Simulation summary

compound, space group, method, mean longitudinal polar phonon [meV]
olivine-type Mg2SiS4, Pnma, r2SCAN meta-GGA, 47